Simulation summary

| compound | symmetry | functional | result |
|---|---|---|---|
| C15H13BrO5S | P-1, triclinic | r2SCAN+rVV10 | conduction-band density-of-states effective mass 14 m_0; effective DOS Nc (T = 300 K) 1.3e+21 cm⁻³; energy difference between the first and second conduction bands 0.35 eV; mh 4.7 m_0; effective hole mass for density of states calculations 5.2 m_0; valence band effective density of states Nv at room temperature 3e+20 cm⁻³ |
| CsZn2(BO3)Cl2 | R32, rhombohedral | r²SCAN | conduction-band density-of-states effective mass 0.49 m_0; effective DOS Nc (T = 300 K) 8.7e+18 cm⁻³; energy difference between the first and second conduction bands 2.19 eV; mh 2.2 m_0; effective hole mass for density of states calculations 5.5 m_0; valence band effective density of states Nv at room temperature 3.2e+20 cm⁻³ |
| C7H6CoN4 | C2/c, monoclinic | r2SCAN+rVV10 | conduction-band density-of-states effective mass 16 m_0; effective DOS Nc (T = 300 K) 1.6e+21 cm⁻³; energy difference from the first conduction band to the next with the same spin 0.14 eV; mh 7.2 m_0; in-plane hole mass 5.9 m_0; effective hole mass for density of states calculations 11 m_0 |
| LaAg5Cl8 | I-4 | r²SCAN | conduction-band density-of-states effective mass 0.36 m_0; effective DOS Nc (T = 300 K) 5.3e+18 cm⁻³; energy difference between the first and second conduction bands 0.66 eV; mh 2.1 m_0; effective hole mass for density of states calculations 4.2 m_0; valence band effective density of states Nv at room temperature 2.2e+20 cm⁻³ |
| CoFeAlSe4 | P4122 | r²SCAN | conduction-band density-of-states effective mass 2.6 m_0; effective DOS Nc (T = 300 K) 1.1e+20 cm⁻³; energy difference from the first conduction band to the next with the same spin 0.00 eV; mh 5.5 m_0; effective hole mass for density of states calculations 6.1 m_0; valence band effective density of states Nv at room temperature 3.8e+20 cm⁻³ |
| C24H18N4O6PdS2 | P-1, triclinic | r2SCAN+rVV10 | conduction-band density-of-states effective mass 9.9 m_0; effective DOS Nc (T = 300 K) 7.8e+20 cm⁻³; energy difference between the first and second conduction bands 0.01 eV; mh 11 m_0; effective hole mass for density of states calculations 11 m_0; valence band effective density of states Nv at room temperature 9.8e+20 cm⁻³ |
| C12H16CuN4O4 | P21/c, monoclinic | r2SCAN+rVV10 | conduction-band density-of-states effective mass 16 m_0; effective DOS Nc (T = 300 K) 1.6e+21 cm⁻³; energy difference from the first conduction band to the next with the same spin 0.00 eV; exchange splitting between the conduction band minima of the two spin channels 1.25 eV; mh 4.0 m_0; effective hole mass for density of states calculations 4.9 m_0 |
| RbErMgCl6 | P-31c, trigonal | r2SCAN+rVV10 | conduction-band density-of-states effective mass 6.3 m_0; effective DOS Nc (T = 300 K) 4e+20 cm⁻³; energy difference between the first and second conduction bands 0.00 eV; mh 6.6 m_0; effective hole mass for density of states calculations 13 m_0; valence band effective density of states Nv at room temperature 1.2e+21 cm⁻³ |
| ordered Cs0.5K0.5B4O6F | P321, trigonal | r²SCAN | conduction-band density-of-states effective mass 0.55 m_0; effective DOS Nc (T = 300 K) 1e+19 cm⁻³; energy difference between the first and second conduction bands 1.08 eV; mh 11 m_0; effective hole mass for density of states calculations 22 m_0; valence band effective density of states Nv at room temperature 2.5e+21 cm⁻³ |
| Rb2Y2HfS6 | C2/m | r2SCAN+rVV10 | conduction-band density-of-states effective mass 0.93 m_0; effective DOS Nc (T = 300 K) 2.3e+19 cm⁻³; energy difference between the first and second conduction bands 0.35 eV; mh 0.87 m_0; effective hole mass for density of states calculations 1.9 m_0; valence band effective density of states Nv at room temperature 6.5e+19 cm⁻³ |
| Cu4In3AlSe8 | P1 | r²SCAN | conduction-band density-of-states effective mass 0.066 m_0; effective DOS Nc (T = 300 K) 4.3e+17 cm⁻³; energy difference between the first and second conduction bands 1.68 eV; mh 0.91 m_0; effective hole mass for density of states calculations 1.4 m_0; valence band effective density of states Nv at room temperature 3.9e+19 cm⁻³ |
| eriochalcite (CuCl2·2H2O) | - | r2SCAN+rVV10 | conduction-band density-of-states effective mass 20 m_0; effective DOS Nc (T = 300 K) 2.2e+21 cm⁻³; energy difference from the first conduction band to the next with the same spin 0.00 eV; mh 3.2 m_0; effective hole mass for density of states calculations 3.9 m_0; valence band effective density of states Nv at room temperature 1.9e+20 cm⁻³ |
| Cs2FeBr4 | P-1, triclinic | r2SCAN+U+rVV10 | conduction-band density-of-states effective mass 20 m_0; effective DOS Nc (T = 300 K) 2.3e+21 cm⁻³; energy difference from the first conduction band to the next with the same spin 0.00 eV; effective hole mass for density of states calculations 18 m_0; valence band effective density of states Nv at room temperature 1.9e+21 cm⁻³; energy separation to the next valence band of the same spin 0.00 eV |
| α-nickel pyrophosphate | - | r2SCAN+U | conduction-band density-of-states effective mass 12 m_0; effective DOS Nc (T = 300 K) 1e+21 cm⁻³; energy difference from the first conduction band to the next with the same spin 0.00 eV; exchange splitting between the conduction band minima of the two spin channels 0.05 eV; mh 7.9 m_0; effective hole mass for density of states calculations 5.5 m_0 |
| RbLaCdO3 | P21/m, monoclinic | r²SCAN | conduction-band density-of-states effective mass 0.63 m_0; effective DOS Nc (T = 300 K) 1.2e+19 cm⁻³; energy difference between the first and second conduction bands 1.66 eV; mh 5.8 m_0; effective hole mass for density of states calculations 13 m_0; valence band effective density of states Nv at room temperature 1.2e+21 cm⁻³ |
| Ca3RhO6 | R-3, rhombohedral | r²SCAN | conduction-band density-of-states effective mass 6.1 m_0; effective DOS Nc (T = 300 K) 3.8e+20 cm⁻³; energy difference from the first conduction band to the next with the same spin 0.02 eV; exchange splitting between the conduction band minima of the two spin channels 0.10 eV; mh 6.8 m_0; effective hole mass for density of states calculations 12 m_0 |
| ZnAlF5 | Immm, orthorhombic | r²SCAN | conduction-band density-of-states effective mass 0.57 m_0; effective DOS Nc (T = 300 K) 1.1e+19 cm⁻³; energy difference between the first and second conduction bands 4.77 eV; mh 6.4 m_0; effective hole mass for density of states calculations 10 m_0; valence band effective density of states Nv at room temperature 8.4e+20 cm⁻³ |
| TlSbO4 | Cmmm, orthorhombic | r²SCAN | conduction-band density-of-states effective mass 0.16 m_0; effective DOS Nc (T = 300 K) 1.7e+18 cm⁻³; energy difference between the first and second conduction bands 4.83 eV; mh 2.3 m_0; effective hole mass for density of states calculations 5.1 m_0; valence band effective density of states Nv at room temperature 2.9e+20 cm⁻³ |
| Na2LaPuO6 | P21/c, monoclinic | r²SCAN | conduction-band density-of-states effective mass 8.9 m_0; effective DOS Nc (T = 300 K) 6.6e+20 cm⁻³; energy difference from the first conduction band to the next with the same spin 0.00 eV; mh 6.4 m_0; effective hole mass for density of states calculations 9.5 m_0; valence band effective density of states Nv at room temperature 7.4e+20 cm⁻³ |
| Na2NiPdF8 | Cmmm, orthorhombic | r2SCAN+U | conduction-band density-of-states effective mass 11 m_0; effective DOS Nc (T = 300 K) 9.7e+20 cm⁻³; energy difference from the first conduction band to the next with the same spin 0.19 eV; exchange splitting between the conduction band minima of the two spin channels 0.03 eV; mh 12 m_0; effective hole mass for density of states calculations 12 m_0 |
| In4SnTe7 | Pmn21 | r2SCAN+rVV10 | conduction-band density-of-states effective mass 0.53 m_0; effective DOS Nc (T = 300 K) 9.7e+18 cm⁻³; energy difference between the first and second conduction bands 0.19 eV; mh 1.2 m_0; effective hole mass for density of states calculations 2.0 m_0; valence band effective density of states Nv at room temperature 7.3e+19 cm⁻³ |
| C12H9BrCl3NO | P-1, triclinic | r2SCAN+rVV10 | conduction-band density-of-states effective mass 7.7 m_0; effective DOS Nc (T = 300 K) 5.4e+20 cm⁻³; energy difference between the first and second conduction bands 0.13 eV; mh 13 m_0; effective hole mass for density of states calculations 8.3 m_0; valence band effective density of states Nv at room temperature 6e+20 cm⁻³ |
| Gd3(BO3)S3 | P-1, triclinic | r²SCAN | conduction-band density-of-states effective mass 1.3 m_0; effective DOS Nc (T = 300 K) 3.7e+19 cm⁻³; energy difference from the first conduction band to the next with the same spin 0.55 eV; mh 1.1 m_0; effective hole mass for density of states calculations 1.1 m_0; valence band effective density of states Nv at room temperature 3.1e+19 cm⁻³ |
| CuInI4 | I-4 | r2SCAN+rVV10 | conduction-band density-of-states effective mass 0.45 m_0; effective DOS Nc (T = 300 K) 7.6e+18 cm⁻³; energy difference between the first and second conduction bands 1.83 eV; mh 1.9 m_0; effective hole mass for density of states calculations 3.0 m_0; valence band effective density of states Nv at room temperature 1.3e+20 cm⁻³ |